DFT results

Crystal; Case; Functional; Remark; Result
m-Hf₀.₅Zr₀.₅O₂ (010) slab in vacuum (P21/c, 6 cation layers); Hf and Zr in alternate planes, at +1.5% biaxial strain, bare; r2SCAN+rVV10; "not checked against measurements; the k-mesh can miss a band edge"; electron affinity E_vac − E_C (bulk E_C, avg. of both faces) 3.85 eV
a free-standing (110) film of 8 cation layers cut from polar orthorhombic (Pca21) ZrO2; polar axis c, with 3 × (O added as a peroxide) on each face per 37 Å² cell; one-shot HSE06 on r2SCAN+rVV10 orbitals and geometries; "not checked against measurements; the k-mesh can miss a band edge"; electron affinity E_vac − E_C (bulk E_C, avg. of both faces) 3.22 eV
Pca2_1 HfO₂ (011) slab in vacuum (8 cation layers); polar axis c, with 1 H2O taken up on each face per 37 Å² cell; r2SCAN+rVV10; "not checked against measurements; sensitive to the arrangement of H; the k-mesh can miss a band edge"; "E_ea relative to the bulk conduction-band edge (positively polarised face) 0.82 eV; electron affinity (EA) based on the bulk conduction band edge, on the face with negative polarisation charge 3.21 eV"
a free-standing (001) film of 6 cation layers cut from brookite (Pbca) TiO2; indexed on a 9.2 × 5.4 × 5.1 Å cell, at +2% biaxial strain, bare; one-shot HSE06 on r2SCAN+rVV10 orbitals and geometries; "not checked against measurements; one-shot gaps come out too wide in this compound; the k-mesh can miss a band edge"; electron affinity E_vac − E_C (bulk E_C, avg. of both faces) 3.84 eV
a free-standing (11-20) film of 10 cation layers cut from wurtzite (P63mc) AlN; with 4 H2O taken up on each face per 27 Å² cell; r2SCAN+rVV10; "not checked against measurements; some molecules are loosely bound and turn easily; sensitive to the arrangement of H; the k-mesh can miss a band edge"; electron affinity E_vac − E_C (bulk E_C, avg. of both faces) 2.22 eV
free-standing (110) film of 8 cation layers cut from zinc blende (F-43m) GaN; indexed on a 4.5 × 4.5 × 4.5 Å cell, bare; one-shot HSE06 on r2SCAN+rVV10 orbitals and geometries; "not checked against measurements; the k-mesh can miss a band edge"; electron affinity E_vac − E_C (bulk E_C, avg. of both faces) 3.75 eV
a free-standing (110) film of 8 cation layers cut from cubic (fluorite, Fm-3m) CeO2; bare; one-shot HSE06 on r2SCAN+rVV10 orbitals and geometries; "not checked against measurements; one-shot gaps come out too wide in this compound; the k-mesh can miss a band edge"; "electron affinity averaged over both surfaces 1.60 eV; calculated band-gap energy (counting any surface states) 4.08 eV"
a free-standing (101) film of 6 cation layers cut from rutile (P42/mnm) SnO2; with 1 × (O replaced by NH) on each face per 27 Å² cell; one-shot HSE06 on r2SCAN+rVV10 orbitals and geometries; "not checked against measurements; sensitive to the arrangement of H; a one-shot gap may be too wide; the k-mesh can miss a band edge"; "electron affinity averaged over both surfaces 4.90 eV; calculated band-gap energy (counting any surface states) 1.96 eV"
a free-standing (100) film of 8 cation layers cut from rock salt (Fm-3m) MgO; 2×2 cell, with 2 × (O replaced by NH) on each face per 35 Å² cell; one-shot HSE06 on r2SCAN+rVV10 orbitals and geometries; "not checked against measurements; sensitive to the arrangement of H; the k-mesh can miss a band edge"; electron affinity E_vac − E_C (bulk E_C, avg. of both faces) -0.61 eV